Simulation summary

We ran HSE06 on r²SCAN geometries on an O atom (bonded to 1 Ga and 2 Zn; 2.90 Å from the defect) at an O vacancy holding two H (charge +2; as one H on metal and a hydroxyl; the missing O was bonded to 2 Ga and 1 Zn; nearest metals Ga at 1.7 Å, Ga at 1.9 Å, In at 4.0 Å, Ga at 4.0 Å and Zn at 4.2 Å) in underdense amorphous InGaZnO4 of density 5.24 g/cm³ (remark: such values missed their lab check; a learned potential made the glass) and found that its ¹⁷O quadrupole coupling C_Q (eQV_zz/h) is -5.13 MHz.

We ran DFT-r2SCAN on an O atom (bonded to 2 In and 2 Zn; 2.80 Å from the defect) at interstitial H (charge -1; as H on metal; nearest metals Zn at 1.7 Å, Zn at 1.8 Å, In at 2.4 Å, In at 3.2 Å and Ga at 3.2 Å) in amorphous indium gallium zinc oxide with an atomic ratio of In:Ga:Zn = 4:2:3 (remark: such values missed their lab check; a learned potential made the glass; usually not the lowest form at this charge; includes a lasting rearrangement of the glass) and found that its ¹⁷O quadrupole coupling C_Q (eQV_zz/h) is 2.78 MHz and its quadrupolar asymmetry is 0.77.

When an O atom (bonded to 1 Ga and 2 Zn at 1.81 to 1.99 Å) in a-Ga-Zn-O (cation ratio Ga:Zn = 1:2) (defect-free, quenched sample 2) is calculated with LAK on r²SCAN geometries (remark: such values missed their lab check; a learned potential made the glass; the sign means little, as η is near 1), the ¹⁷O quadrupole coupling C_Q (eQV_zz/h) is -2.82 MHz.

When an O atom (bonded to 2 Ga and 1 Zn at 1.80 to 1.96 Å) in amorphous In-Ga-Zn oxide (In:Ga:Zn = 1:3:2) (defect-free, quenched sample 5) is calculated with DFT-r2SCAN (remark: such values missed their lab check; a learned potential made the glass), the ¹⁷O quadrupole coupling C_Q (eQV_zz/h) is 5.46 MHz and the quadrupolar asymmetry is 0.47.